DFT (LDA) run on MnCa₅Se₆ (C2/m), Seᵢ⁰ center, 36-atom supercell finished: total spin moment per cell = 15 μB, highest spin magnetic moment among all atomic sites = 4.726 μB
HSE03 run on RuPbTeO₆(112̄0) slab (P312), film thickness 10.5 Å finished: calculated band gap = 0.8 eV
DFT-r2SCAN run on W2MoVO8, (010) film, about 10 Å thick (on the ordered crystal's own axes), with Se for the outermost O (remark: doubtful) finished: average DOS within approximately ±0.2 eV of the Fermi level = 0.298 states/eV per atom, spin polarization around the Fermi energy = 4.62 %, highest spin magnetic moment among all atomic sites = 1.577 μB
DFT-r2SCAN run on Y₂LaMg₅ (I4/mmm), La_Y⁰ center, 40-atom supercell, referenced to the pure elements finished: defect formation energy = 0.1 eV
revTPSS run on Si₂C₃ (Cm), V_Si⁰ center (site 4 of 4), 50-atom supercell finished: calculated E_LUMO − E_HOMO = 0.000 eV
mBEEF run on Y₃GeC (Pm3̄m) finished: average DOS within approximately ±0.4 eV of the Fermi level = 0.422 states/eV per atom
DFT-PBEsol run on SrP₂(001) slab (P2₁/c), film thickness 8.9 Å finished: mean nearest-neighbour (NN) spacing = 2.448 Å, separation of the film's two opposite outermost atomic planes = 7.990 Å, smallest interatomic separation = 2.085 Å
DFT (LDA) run on MnAsSe₄, Se_As⁰ center in a sheet, 36-atom supercell, referenced to the pure elements (remark: doubtful: it includes the strain energy of another functional's geometry) finished: defect formation energy = 0.7 eV
DFT-r2SCAN run on AlNi₄V (C2/m) finished: mean atomic volume = 11 Å³/atom
DFT-r2SCAN run on Cu₅Ag(110) slab (Amm2), film thickness 5.5 Å finished: mean nearest-neighbour (NN) spacing = 2.457 Å, separation of the film's two opposite outermost atomic planes = 4.772 Å, smallest interatomic separation = 2.392 Å
DFT-PBEsol run on Fe₂YLaCGe₂(010) slab (Cm), film thickness 6.0 Å finished: E_vac − E_F = 3.8 eV
DFT-PBEsol run on InRh₃Mg₂ (Cmmm), V_In⁰ center, 54-atom supercell finished: average DOS within approximately ±0.4 eV of the Fermi level = 0.650 states/eV per atom
HSE03 run on gallium vanadate(110) slab (Cmcm), film thickness 13.8 Å finished: electron affinity χ = 3.4 eV
DFT-HSE06 run on TaVPd6 (P4/mmm), Nb substituting for Ta, 1 in 4 (remark: doubtful: the cell isn't fully relaxed) finished: substitution energy = 0.4 eV
r2SCAN+D3(BJ) run on Zn₄MgO₅(010) slab (Immm), film thickness 8.5 Å finished: IP = 5.1 eV
r2SCAN+rVV10 run on SnPb₄STe₄ (Cm), Sb_Te center (site 4 of 4), 1/12 substitution finished: unit cell dimension a = 7.770 Å, lattice parameter b = 4.508 Å, unit-cell edge length c = 18.43 Å, average bond length at the dopant site (6 nearest neighbors) = 3.070 Å, relative change in volume per atom = -0.048 %
r2SCAN+SOC run on CrB-type niobium monoboride (Cmcm), Ga_B center, 1/14 substitution finished: average DOS within approximately ±0.4 eV of the Fermi level = 0.236 states/eV per atom
BEEF-vdW run on CoNi7Ge4 (Pm) finished: average DOS within approximately ±0.4 eV of the Fermi level = 0.491 states/eV per atom
DFT-HSE06 run on Ba2Au4Ga3Sb (P-4m2), As substituting for Sb, 1 in 4 finished: substitution energy = 0.2 eV
r2SCAN+rVV10 run on Hf2Co2In (P4/mbm), (100) surface, 3.5 Å film finished: average DOS within approximately ±0.2 eV of the Fermi level = 0.805 states/eV per atom
BEEF-vdW run on alpha-cobalt (P6₃/mmc), Ta_Co center, 1/36 substitution finished: average DOS within approximately ±0.4 eV of the Fermi level = 0.945 states/eV per atom, spin polarization around the Fermi energy = -58.64 %, total spin moment per cell = 52.73 μB, highest spin magnetic moment among all atomic sites = 1.654 μB
PET-MAD-S 1.6 (machine-learned potential) run on MoHfSb₄ (Cm) finished: mean atomic volume = 23 Å³/atom
DFT (LDA) run on Pd₂YSi₂ (I4/mmm) finished: average DOS within approximately ±0.4 eV of the Fermi level = 0.503 states/eV per atom
GAM run on In₈Se₇S (P3m1), V_Se⁰ center (site 2 of 7), 48-atom supercell, referenced to the pure elements (remark: doubtful: it includes the strain energy of another functional's geometry) finished: defect formation energy = 1.5 eV
r2SCAN+rVV10 run on Ru₂VMg (P4/mmm), v_Ru⁰ center, 32-atom supercell finished: average DOS within approximately ±0.4 eV of the Fermi level = 0.665 states/eV per atom
DFT-HSE06 run on SrCu2O2 (I41/amd), B substituting for Cu, 5% B finished: calculated largest gap near E_F = 2.356 eV, calculated E_LUMO − E_HOMO = 2.356 eV; vs observed: undoped SrCu2O2 (I41/amd): band gap 3.3 eV (298 K)
HSE06+D3(BJ) run on HfTeHI (R3m), V_I⁰ center, 28-atom supercell, referenced to the pure elements (remark: doubtful: it includes the strain energy of another functional's geometry) finished: defect formation energy = 3.8 eV
DFT-HSE06 run on Al₂GaInSb₄ (Amm2), Zn_Ga center (site 2 of 2), 1/4 substitution finished: calculated largest gap near E_F = 0.982 eV, calculated E_LUMO − E_HOMO = 0.000 eV
DFT-PBEsol run on Mg4La2PtAg (Amm2), (110) surface, 3.9 Å film finished: average DOS within approximately ±0.2 eV of the Fermi level = 0.872 states/eV per atom
r2SCAN+rVV10 run on Ge2O3 (R-3), sheet, 2 layers finished: directionally averaged hole effective mass (harmonic mean) = 1.485 m₀
DFT-HSE06 run on Rh₁₂PtCo₂ (I4/m) finished: E_f = -0.1 eV per atom
r2SCAN+rVV10 run on hafnium disulfide (R3̄m), ultrathin sheet, layer number N = 1 finished: directionally averaged hole effective mass (harmonic mean) = 0.266 m₀